Computed values

When a NiSb2(010) contact to K3Sb(0001) is calculated with r²SCAN+rVV10 with HSE06 band edges (remark: this method failed a lab check: a barrier's change between two metals on one substrate), the Schottky barrier Φ_n is -0.206 eV and the Schottky barrier Φ_p is 1.07 eV.